Computed values

| Compound | Case | Theory | Remark | Result |
|---|---|---|---|---|
| corundum (Al2O3) | Y–Y complex (Y_Al–Y_Al), charge -1, spin 1/2, about C1 symmetry, nucleus: O with 4 Al at 1.91 to 2.06 Å, 3.05 Å from the atom with the most spin | hybrid DFT (HSE06) | - | isotropic hyperfine parameter a for ¹⁷O -22.2 MHz; ¹⁷O dipolar hyperfine coupling T (A∥ = a_iso + 2T) -0.75 MHz; oxygen-17 quadrupole coupling constant (QCC) 1.50 MHz; η_EFG 0.70; net spin within the atom's Voronoi cell 0.019 electrons; PAW-sphere s spin population of the atom 0.002 electrons |
| GaP | S–vacancy complex (S_P–Va_Ga), charge -1, spin 1/2, about Cs symmetry, nucleus: S with 3 Ga at 2.34 to 2.35 Å, part of the defect, 3.77 Å from the atom with the most spin | hybrid DFT (HSE06) | the isotropic part lacks core polarization | smallest-magnitude principal value of the ³³S hyperfine tensor -0.67 MHz; principal component of A(³³S) with the second-largest magnitude -1.46 MHz; ³³S principal hyperfine coupling constant of largest magnitude -1.70 MHz |
| an O vacancy near the interface of HfO2/SiO2 on Si(110) | 0.4 Å into the amorphous SiO2 from interface 3, the second interface of SiO2 with HfO2, total charge 0, reaction: Si-Si + H2 → Si-H + H-Si | RPBE | one path at one site in one model; the reactants have a lower arrangement; not checked against measurements | ETS − EIS 2.05 eV; total-energy change from initial to final state -0.25 eV |
| Ni(PF3)4(ads) on NiAl(110) with Al/Ni termination | - | rev-vdW-DF2 | this method missed its lab check on binding energies | ΔG_ads (harmonic approximation, 200 °C, 10 Pa) 0.87 eV; ΔG_ads (harmonic approximation, 300 °C, 10 Pa) 1.13 eV; ΔG_ads (harmonic approximation, 400 °C, 10 Pa) 1.39 eV |